Simulation summary

[HSE06] substitutional C on an O site near the amorphous SiO2/amorphous InGaZnO4 interface, d_int = 1.2 Å (in a-SiO2, from interface #1) (remark: one site in one model; one charge is only metastable; this method missed its lab check): transition level above valence band of amorphous InGaZnO4 (0/-1) = 3.02 eV, transition level above valence band of amorphous InGaZnO4 (-1/-2) = 3.94 eV
[HSE06] substitutional Zn on an Hf site near the amorphous HfO2/amorphous InGaZnO4 interface, site in the amorphous HfO2 film, 2.6 Å off interface 2, CN = 6 (O) (remark: one site in one model; a metastable level; includes a wider rearrangement of the stack; this method missed its lab check): transition level above valence band of amorphous InGaZnO4 (0/-1) = 2.00 eV, transition level below conduction band of amorphous InGaZnO4 (0/-1) = 0.62 eV, transition level above valence band of amorphous HfO2 (0/-1) = 1.54 eV, transition level below conduction band of amorphous HfO2 (0/-1) = 4.01 eV
[HSE06] Si on Al's site with added H near the interface of amorphous Al2O3 on amorphous InGaZnO4, 0.9 Å into the amorphous Al2O3 from interface 1 (remark: one site in one model; a metastable level; the passivant doesn't stay bonded at the defect; this method missed its lab check): transition level above valence band of amorphous InGaZnO4 (+1/0) = 1.48 eV